Simulation summary

[PBEsol] tetragonal Hf5Pd (space group P4/mmm): E_form = -0.22 eV atom⁻¹
[PET-MAD-S 1.6 (machine-learned potential)] monoclinic Cu2SiS3 (space group Cc): cell volume per atom = 17.4 Å³/atom
[r2SCAN+D3(BJ)] trigonal InGeBiS (space group P3m1): lowest ω_opt(Γ) (< 0 if imaginary) = 41.87 cm-1
[SevenNet-0 (machine-learned potential)] full-Heusler FeCo2Ge, +2.4% [110] uniaxial strain, lateral dimensions fixed: lowest ω_opt(Γ) (< 0 if imaginary) = 53.83 cm-1
[LC-ωPBE] trigonal Be3Hg2ZnS6 (space group P3m1): computed band gap Eg = 6.36 eV
[MACE-MPA-0 (machine-learned potential)] Ge5Si3 (space group Pm), +2.4% biaxial strain in the (001) plane: lowest ω_opt(Γ) (< 0 if imaginary) = 79.03 cm-1
[PBEsol] tetragonal SrPd2P4 (space group I4/mmm): electronic DOS in a window of about ±0.2 eV centered on the Fermi energy = 0.179 states/eV per atom, Voigt–Reuss–Hill shear modulus = 35.50 GPa, Hill-averaged Young's modulus = 95.75 GPa, elastic constant C11 = 189.3 GPa, elastic constant C12 = 51.77 GPa, elastic constant C13 = 78.14 GPa
[MACE-MPA-0 (machine-learned potential)] tetragonal Hf3ScTi4P4 (space group I4mm) (remark: without LO-TO splitting): maximum zone-center phonon frequency (no LO-TO splitting) = 339 cm-1